Calculations on Mg2AgAlTe4 [I-42m] with PBEsol yield a static k value of 9.
Calculations on Ba$_3$Ge$_2$O$_6$Sr [P$\bar{3}$m1, No. 164] with PBEsol yield a static k value of 34.
Calculations on CdO$_3$Sn [R32, No. 155] (with the lattice vectors of ZnSnO$_3$) with PBEsol (remark: doubtful) yield a static k value of 10.
With PBEsol, we obtain for In2SnCl4 [C2/m] (remark: doubtful) a static k value of 33.